[RPBE ΔSCF on r²SCAN+rVV10 geometries] bare Ir(111) slab, Co atom (bonded to N and 3 C) of intact adsorbed Co(CO)3(NO), adsorbed at a surface density of 0.98 × 10¹⁴ per cm² (remark: its lab check passed, but had no case like this; its calibration, in a metal, may not carry over; at best metastable, as a reacted form is lower; less sure for a transition metal in a compound): Co 2p3/2 binding energy (referenced to the Fermi level, calibrated to one measured line) = 779.11 eV
[PBEsol ΔSCF on r²SCAN+rVV10 geometries] bare Co(0001) slab, surface Co atom (bonded to 9 Co, and to F of the adsorbate; 0.1 Å above the adsorbate-free surface's top heavy atom; one of 6 alike) beside intact adsorbed WF6, adsorbed at a surface density of 1.19 × 10¹⁴ per cm² (remark: its lab check passed, but had no case like this; partly dissociated, with a bond stretched by over 18%; its calibration, in a metal, may not carry over; about the mean of a spin-split line): Co 2p3/2 binding energy (referenced to the Fermi level, calibrated to one measured line) = 778.19 eV